Simulation summary

According to DD-PBE0 on HSE06 geometries, Be on C's site next to Sn on C's site in C (Fd-3m) (charge +1, spin 1/2, about Cs symmetry, nucleus: C with 4 C at 1.53 to 1.55 Å, 2.36 Å from the atom with the most spin, mean of 2 alike) has a carbon-13 contact hyperfine coupling of 8.28 MHz, a ¹³C anisotropic hyperfine parameter b (A∥ = a + 2b) of 2.65 MHz and a net unpaired spin inside the atomic Voronoi polyhedron of 0.018 electrons.